Computed values

According to HSE06-D3(BJ)//r2SCAN+rVV10, the reaction [C4H7O2]* + Hf(NMe2)4 → NMe2* + [C4H7O2]Hf(NMe2)3* (Hf(NMe2)4 = tetrakis(dimethylamido)hafnium) at a full inhibitor layer of butanoic acid (bound by nPrCOOH + OH* → C4H7O2* + H2O; 5.0 per nm²) on amorphous HfO2 with 6.7 OH per nm² (1.19 nm² cell) (remark: not checked against measurements; from a constrained structure, not a true saddle; one patch of a glass that a learned potential made) has an apparent activation energy relative to the separated reactants of 2.80 eV and an activation energy E$_a$ referenced to the adsorbed state of 3.52 eV.